[LDA] Zn₃Cd₂MgSe₆ (space group Cm, #8) (remark: doubtful: it includes the strain energy of another functional's geometry): formation energy = -0.68 eV/atom
[optB88-vdW] Al₂Ta₃ (space group P4/mbm, #127) (remark: doubtful: it includes the strain energy of another functional's geometry): formation energy = -0.20 eV/atom